Simulation summary

We ran r2SCAN+rVV10 shifted to the HSE06 gap on Rb4CePu3S8 [R-3m] and found that its refractive index extrapolated to infinite wavelength is 2.13, its electronic part of the relative permittivity (εel) is 4.53, its refractive index n (λ = 589 nm) is 2.25, its optical birefringence (λ → ∞) is 0.210, its optical birefringence at 589 nm is 0.307 and its absorption threshold for vertical transitions at α = 1 μm⁻¹ is 2.39 eV.